r2SCAN predicts that tetragonal potassium copper manganese sulfide (KCuMnS2) [I-4m2] has a spin polarisation of a current along its best direction of 0.0 %, a largest altermagnetic splitting of 0.00 eV and a mean altermagnetic splitting of 0.000 eV.

r2SCAN+U predicts that orthorhombic vanadium(IV) oxybromide (VOBr2) [Ama2] has a spin polarisation of a current along its best direction of 0.0 %, a largest altermagnetic splitting of 0.00 eV, a mean altermagnetic splitting of 0.000 eV and a lead of the best altermagnetic order over the best other of -0.2 meV per magnetic atom.